First-principles data

[HSE06 with PBE spin-orbit shift and PBE potential alignment] AlGa2InAs4 on Ga3InAs4 at +0.4% strain, cation first (remark: positive if it keeps its carrier in the second material): conduction band offset = 0.243 eV
[our DFT code (PBE)] cation-first GaInPAs/Ga3InAs4 interface with Ga3InAs4 under +0% strain (remark: positive if it keeps its carrier in the second material): conduction band offset = 0.199 eV
[HSE06 with PBE spin-orbit shift and PBE potential alignment] anion-first In4P3As-on-In2PAs heterojunction at a strain of +0% (remark: positive if it keeps its carrier in the second material): conduction band offset = 0.140 eV
[VASP (LAK)] Ga3InPAs3 on GaAs at +0% strain, cation first (remark: positive if it keeps its carrier in the second material): conduction band offset = -0.129 eV